rev-vdW-DF2 gives Ga$_2$CuPt$_4$La (space group R-3m) a density of states within about 0.2 eV of the Fermi energy of 0.406 states/eV per atom.

LDA predicts that Ga$_3$Co$_2$Mn (space group P4/mmm) has a density of states within about 0.2 eV of the Fermi energy of 0.443 states/eV per atom, a spin polarisation in the vicinity of the Fermi level of -8.46 % and a maximum site-projected spin moment of 2.586 μ_B.

optB88-vdW gives a (100)-oriented α-WB surface (space group I4$_1$/amd) (7.8 Å film) a density of states within about 0.2 eV of the Fermi energy of 0.593 states/eV per atom.

HSE06 gives the (100) surface of YbAu2Si2 (space group I4/mmm) (4.3 Å film) (remark: doubtful) a density of states within about 0.2 eV of the Fermi energy of 0.488 states/eV per atom.

HSE06 gives a (100)-oriented BiPdCa surface (space group Pnma) (7.4 Å film) a density of states within about 0.2 eV of the Fermi energy of 0.440 states/eV per atom.

r²SCAN gives a two-dimensional (2D) nanosheet of W$_2$NbS$_3$Te$_3$ (space group Cm) (2 layers) a density of states within about 0.2 eV of the Fermi energy of 0.395 states/eV per atom.

r²SCAN gives ZnAuTi$_4$C$_2$ (space group P-6m2) a density of states within about 0.2 eV of the Fermi energy of 0.636 states/eV per atom.

MS-B86bl gives NbV5W4 (space group P4/mmm) a density of states within about 0.2 eV of the Fermi energy of 0.998 states/eV per atom.

r²SCAN gives the (010) surface of ScNbP (space group Pnma) (3.5 Å film) a density of states within about 0.2 eV of the Fermi energy of 0.804 states/eV per atom.

EV93 gives a (010)-oriented AgSr$_4$ surface (space group Fdd2) (3.8 Å film) a density of states within about 0.2 eV of the Fermi energy of 1.617 states/eV per atom.

r2SCAN+SOC gives a (001)-oriented PtScGe surface (space group Pnma) (11.1 Å film) (remark: doubtful) a density of states within about 0.2 eV of the Fermi energy of 0.485 states/eV per atom.

HSE06 gives a (100) film of TaRuRhGe (about 8 Å thick, with Ir for the outermost Rh) a density of states within about 0.2 eV of the Fermi energy of 0.447 states/eV per atom.